Within r2SCAN+rVV10, a shorted SrRuO₃(001)/PbTiO₃(001)/SrRuO₃(001) MFM stack (tetragonal P4mm ferroelectric, RuO₂ electrode termination) (17 cation planes thick, ending in PbO, cubic perovskite SrRuO3 strained to fit the film, abrupt single-domain model, with Ba in place of all the outermost cations at its top interface, polarized away from the top interface) (remark: not checked against measurements; sensitive to spin; a band edge is near the Fermi level in r2SCAN+rVV10, so carriers may spill into the film) is found to have an electric displacement D at the film center of 56.9 μC/cm².

a shorted capacitor of tetragonal (P4mm) BaTiO3 (001) between Ag(001) electrodes (17 cation planes thick, ending in BaO, fcc Ag strained to fit the film, abrupt single-domain model) was studied in r2SCAN+rVV10 (remark: not checked against measurements; sensitive to the k-mesh), where its electric displacement D at the film center equals 22.0 μC/cm².

a short-circuited Ru(0001)/wurtzite AlN(0001)/Ru(0001) capacitor (6 cation planes thick, hcp Ru strained to fit the film, abrupt single-domain model) was studied in r2SCAN+rVV10 (remark: not checked against measurements; the film is so thin that its interfaces distort its middle; sensitive to the k-mesh), where its electric displacement D at the film center equals 136.1 μC/cm².

a shorted capacitor of tetragonal (P4mm) BaTiO3 (001) between Au(001) electrodes (16 cation planes thick, ending in TiO2 below and BaO above, fcc Au strained to fit the film, abrupt single-domain model, polarized toward the top interface) was studied in r2SCAN+rVV10 (remark: not checked against measurements; sensitive to the k-mesh; a band edge is near the Fermi level in r2SCAN+rVV10, so carriers may spill into the film), where its electric displacement D at the film center equals 35.6 μC/cm².

Within r2SCAN+rVV10, a wurtzite-type AlN(0001) capacitor with Ti-terminated TiN(111) electrodes at zero bias (single-domain film of 12 cation layers, sharp interfaces, rocksalt TiN electrodes strained to the film lattice) (remark: not checked against measurements; sensitive to spin) is found to have an electric displacement D at the film center of 136.4 μC/cm².

a shorted SrRuO₃(001)/BaTiO₃(001)/SrRuO₃(001) MFM stack (tetragonal P4mm ferroelectric, SrO electrode termination) (single-domain TiO₂-terminated slab at -2% biaxial misfit strain, 17 cation layers thick, cubic perovskite SrRuO₃ constrained to the slab's in-plane lattice, abrupt contacts) was studied in r2SCAN+rVV10 (remark: not checked against measurements; sensitive to spin; a band edge is near the Fermi level in r2SCAN+rVV10, so carriers may spill into the film), where its electric displacement D at the film center equals 33.2 μC/cm².

Within r2SCAN+rVV10, ferroelectric t-PbTiO₃(001) (P4mm) between (001)-oriented aluminum plates with no voltage across them (17 cation planes thick, ending in PbO, fcc Al strained to fit the film, abrupt single-domain model) (remark: not checked against measurements; sensitive to the k-mesh; a band edge is near the Fermi level in r2SCAN+rVV10, so carriers may spill into the film) is found to have an electric displacement D at the film center of 87.7 μC/cm².

Within r2SCAN+rVV10, (0001)-oriented wurtzite-type Al₀.₆₇Sc₀.₃₃N between Ti-terminated TiB₂(0001) electrodes at zero bias (t = 8 cation layers, ordered zigzag chains of minority cations, TiB₂ (AlB₂ type) strained to film, monodomain, abrupt interfaces) (remark: not checked against measurements; the electrode is strained by up to 6.8%; sensitive to spin) is found to have an electric displacement D at the film center of 116.7 μC/cm².